tetragonal MoRu4Al3 in P4/mmm
functional: OFR2
DOS near EF (about ±0.4 eV): 0.431 states/eV per atom

Ag2GeTe3 in Cmc21, (110) surface, 6.6 Å film
functional: HSE06
theoretical minimum direct band gap: 1.760 eV